First-principles data

- c-elemental silicon, pair made of an interstitial O atom and a N substitutional, charge 0, C1 symmetry, atom: the defect's N, with 3 Si as neighbours: r²SCAN Einstein frequency along the stiffest axis (all other atoms fixed) 692 cm^-1, middle principal Einstein frequency of the atom with the rest of the lattice held fixed 605 cm^-1, ν̃_E (softest axis, all other atoms fixed) 327 cm^-1
- TiO2 (anatase, (101) surface, no adsorbates), ordered monolayer of the thiol C11H22S (R-SH → RS* + H*, R = undec-10-enyl, H* on a surface anion), packing density 5.17 molecules/nm², 2 per supercell: rev-vdW-DF2 (remark: protons moved, so the layer isn't quite the equation's product) total number of gauche linkages in the tails 0 per cell, average number of bonds to the surface 1 per molecule, mean d(S_mol–Ti_surf) 2.59 Å
- bare W(110), reaction Hf(OtBu)4 → C16H35HfO4* + H* (by C-H scission; Hf(OtBu)4 = tetrakis(tert-butoxo)hafnium) at a full inhibitor layer of acetic acid (bound by AcOH → C2H3O2* + ½ H2; 7.4 per nm²), 1.48 nm² cell: r2SCAN+rVV10 (remark: not checked against measurements; from a constrained structure, not a true saddle; the inhibitors move aside, over an unknown barrier) TS energy relative to separated reactants 4.55 eV, surface reaction barrier starting from the adsorbed state 5.30 eV, shift of the transition-state energy by the inhibitor, inhibited less uninhibited surface, each at its best site 7.46 eV
- melt-quenched amorphous InGaZnO4 (quench rate 3 K/ps), O atom (bonded to 2 In and 1 Zn; 2.70 Å from the defect) at an O vacancy holding one H (charge -1; as H on metal; the missing O was bonded to 2 In and 1 Ga; nearest metals Ga at 1.7 Å, In at 1.8 Å, In at 2.2 Å, Ga at 3.3 Å and Zn at 3.5 Å): r²SCAN (remark: not checked against measurements; a learned potential made the glass; it may ionize in a larger cell; metals trap two of the electrons, and in HSE06 such forms are almost never as stable as charge +1; without the cell's charged background, about 0.2 eV higher per unit of positive charge; with the core hole its sign may differ) initial-state O 1s core-level shift (CLS) from the mean O binding energy in the defect-free film -0.70 eV, initial-state ΔBE(O 1s) vs. the same atom without the defect -0.25 eV
- Mo(CH2CCH2)Cp(CO)2 adsorbed on Mo(111): rev-vdW-DF2 Bader charge on the adsorbate (net) -2.66 e, adsorbate-induced work function change, one adsorbate per 1.55 nm² -0.33 eV, highest unscaled harmonic adsorbate frequency ω_max 3165 cm^-1
- interstitial Ca in amorphous Ta2O5, q = +2, EF = Eg/2 above the VBM, average of the lowest-energy sites of all cells: r2SCAN+rVV10 on r2SCAN geometries (remark: not checked against measurements; a learned potential made the glass) E_sol (ref. bulk Ca) -6.31 eV, solution energy relative to an isolated Ca atom -8.54 eV
- an extra O atom in amorphous TiSi, in one cell, at the highest saddle of the easiest endless path, with nearby atoms Si 1.70, Ti 2.05, Ti 2.21, Ti 2.44 Å away: r²SCAN (remark: a learned potential made the glass; no mode is imaginary here, as the unstable one also moves the host) lowest of the three local vibrational mode (LVM) frequencies of O in the frozen host 156 cm^-1, median of the three oxygen vibration frequencies in the frozen-host approximation 371 cm^-1, oxygen vibrational wavenumber in the fixed host (highest of three modes) 573 cm^-1
- Ba5Ga5Sn (space group P-6m2, no. 187), geometry optimized at the r²SCAN level: LAK + Boltzmann transport with a constant mean free path (remark: the same calculation in r2SCAN missed its lab check; may not be converged) apparent carrier density 1/(e·abs(⟨RH⟩)) at 295 K 0.704 ×10²² cm⁻³, Hall mobility μH at 295 K per nanometer of mean free path 2.32 cm²/Vs
- cyclo[C(CH3)(SiH3)CHCHCHCH] adsorbed on Sc/Si-terminated ScSi(010) (axes c < a < b): optB88-vdW//rev-vdW-DF2 (remark: the same calculation in rev-vdW-DF2 missed its lab check on binding energies; the program warned about an electronic state) ΔG_ads (harmonic approximation, 200 °C, 10 Pa) -0.82 eV, ΔG_ads (harmonic approximation, 300 °C, 10 Pa) -0.53 eV, ΔG_ads (harmonic approximation, 400 °C, 10 Pa) -0.24 eV
- polar orthorhombic Hf0.5Zr0.5O2 (space group Pca2_1) with 12.5% of the cations replaced by Lu and 12.5% by Ta, unstressed, one Hf12Zr12Lu4Ta4O64 special quasi-random structure, single-domain, long axis labelled 1, positive 3 along the polarization relative to the fluorite parent phase: PBEsol (remark: not checked against measurements) piezoelectric charge constant d33 -2.2 pm/V, piezoelectric charge constant d31 -3.4 pm/V, piezoelectric charge constant d32 -2.1 pm/V, piezoelectric charge constant d15 -3.2 pm/V, piezoelectric charge constant d24 8.8 pm/V, film piezoelectric modulus d33,f under substrate clamping, along c -3.97 pm/V
- reaction Rh(CH2CHCH2)3(g) + Si2H6(g) → Rh(CH2CHCH2)2(SiH3)(g) + SiH3CH2CHCH2(g): ωB97X-D3(BJ) reacting Rh-C bond length in reactant 1 2.13 Å, Rh–C Mayer bond order in the first reactant (reacting bond) 1.77, atomic charge of Rh in the first reactant from Hirshfeld population analysis 0.39 e, reactive silicon–silicon bond length in the second reactant 2.33 Å, bond order (Mayer) of the second reactant's Si-Si bond involved in the reaction 0.95, q(Si) (Hirshfeld, reacting atom of reactant 2) 0.2 e
- bare β-Si3N4(0001), surface Si atom (bonded to 3 N, and to Cl of the adsorbate; 0.3 Å below the adsorbate-free surface's top heavy atom) beside intact adsorbed HCl, coverage 0.67 per nm²: r2SCAN ΔSCF on r2SCAN+rVV10 geometries (remark: its lab check passed, but had no case like this; the surface is metastable, as it has a lower form; at best metastable, as a reacted form is lower) BE(Si 2p3/2) relative to E_vac of the surface prior to adsorption (single-line experimental calibration) 107.32 eV, Si 2p3/2 binding energy shift relative to the substrate peak 0.51 eV, initial-state component of the Si 2p3/2 binding energy shift with respect to the substrate line 0.53 eV, final-state relaxation term in BE(Si 2p3/2) − BE(substrate Si 2p3/2) -0.02 eV
- the gas-phase oxidative addition PtCl2(CO)2 + SiH2Cl2 → Pt(SiH2Cl)Cl3(CO)2: transition-state theory with Eckart tunneling on r2SCAN-D4//ωB97X-D3(BJ) (remark: the same calculation in ωB97M-V missed its lab check on rates; part of the path wasn't followed, so the barrier may be higher; may be far slower at low pressure) log₁₀[k∞(100 °C)/(cm³ molec⁻¹ s⁻¹)] -40.2, log₁₀[k∞(200 °C)/(cm³ molec⁻¹ s⁻¹)] -34.9, log₁₀[k∞(300 °C)/(cm³ molec⁻¹ s⁻¹)] -31.4, log₁₀[k∞(400 °C)/(cm³ molec⁻¹ s⁻¹)] -28.9
- HfNi4P2 (space group P42/mnm, no. 136), geometry optimized at the r²SCAN level: r2SCAN with spin–orbit coupling + Boltzmann transport with a constant mean free path (remark: the same calculation in r2SCAN missed its lab check) 295 K ordinary Hall coeff. (low field, B along a, − for electrons, + for holes) 0.670 ×10⁻¹⁰ m³/C, low-field ordinary Hall coefficient RH at 295 K for B ∥ c 0.346 ×10⁻¹⁰ m³/C, directional mean of the ordinary Hall coefficient for ωcτ ≪ 1 at 295 K (RH < 0 for electrons) 0.562 ×10⁻¹⁰ m³/C
- Ni/Si-terminated NiSi(111) with one Si atom in the outermost plane replaced by C, cell edges b₀ < a₀ < c₀, C sits off the site in the optimized structure: BEEF-vdW on rescaled rev-vdW-DF2 geometries (remark: the same calculation in rev-vdW-DF2 missed its lab check on pure metals) substitution energy of C for Si (C referenced to gas-phase CH4 minus 2 H2, Si to solid Si) 3.28 eV, segregation energy ΔE_seg referenced to a like site 4.9 Å beneath the surface (negative values favour this site) -1.11 eV
- manganese-doped Hf0.5Zr0.5O2, antipolar orthorhombic phase (Pbca), 9.38% of cation sites doped, 4.69% of oxygen sites vacant as compensation, zero stress, one Zr15Hf14Mn3O61 special quasirandom structure (SQS): HSE06 on r2SCAN+rVV10 geometries (remark: not checked against measurements) calculated energy band gap (counting any defect levels) 3.48 eV
- reaction Al(CH3CH(CH2)CH3)3(g) + Ir(CH2CHCH2)3(g) → IrAl(s) + 7 CH3CCH(g) + 7 H2(g): rev-vdW-DF2 (remark: this method missed its lab check, putting depositions too far uphill) reaction energy without zero-point or thermal corrections 13.42 eV, Gibbs free energy of reaction at 200 °C and 1 bar partial pressure of each gas 2.95 eV, Gibbs free energy of reaction at 300 °C and 1 bar partial pressure of each gas 1.17 eV, Gibbs free energy of reaction at 400 °C and 1 bar partial pressure of each gas -0.62 eV
- gaseous B2Cl4, name: diboron tetrachloride: ωB97X-D3(BJ) Hirshfeld atomic charge of each Cl -0.04 e, Hirshfeld atomic charge of each B 0.08 e
- M-phase (P21/c) ZrO2 (010) film with 6 layers of metal ions and vacuum on both sides, 1 O replaced by 2 F apiece on each surface per 27 Å² cell: r2SCAN+rVV10 (remark: not checked against measurements) mean cation Bader charge QB in cation layer 1 from the surface, averaged over the upper and lower faces 2.69 e, mean cation Bader charge QB in cation layer 2 from the surface, averaged over the upper and lower faces 2.67 e, mean cation Bader charge QB in cation layer 3 from the surface, averaged over the upper and lower faces 2.67 e
- wurtzite GaN with Y on 16.7% of the cation sites, (0001) film at +2% biaxial strain, one quasi-random Ga40Y8N48 cell, lowest unconstrained path found for polarization reversal in 48 formula units: LDA (remark: not checked against measurements) switching barrier Eb 81.3 meV per formula unit
- gaseous SiH2(thf), name: dihydrido(tetrahydrofuran)silicon: ωB97M-V//ωB97X-D3(BJ) Si 3p weight in the hole orbital created by vertical ionization 63 %, Si 3s weight in the hole orbital created by vertical ionization 23 %, H 1s weight in the hole orbital created by vertical ionization 11 %, rms radius of the hole orbital for vertical ionization 1.6 Å
- Mo3Al (space group Pm-3n), antisite disorder, long-range order parameter 0.50, where 1 is ordered and 0 random, atoms at rest, averaged over directions: PBEsol + Kubo-Greenwood (remark: not checked against measurements) residual resistivity ρ0 106 uOhm cm
- scandium trialuminide (Al3Sc) (space group Pm-3m, no. 221), Ge diffusion by exchange with a vacancy, Al sublattice, paired with V_Al, rich limits at the elemental references or the onset of spontaneous vacancy formation, other compounds not considered: RPBE on r2SCAN geometries (remark: the same calculation in r2SCAN missed its lab check; diffusion in real samples may be far faster) activation energy of diffusion with equilibrium vacancies, Al-rich 2.15 eV, activation energy of diffusion with equilibrium vacancies, Sc-rich 1.57 eV
- zinc(II) sulfide (ZnS) (space group F-43m, no. 216), Shockley partial of 90° character, Burgers vector 1/6⟨112⟩, line along ⟨110⟩, glide plane (111), core structure: glide set, unreconstructed, dipole array with cores 18 Å apart: dielectric-dependent r2SCAN hybrid on r2SCAN geometries (remark: the same calculation in r2SCAN missed its lab check) ΔE_core per unit dislocation length, referenced to the structure most stable in r2SCAN, averaged over the S-core and Zn-core dislocations 0.006 eV/Å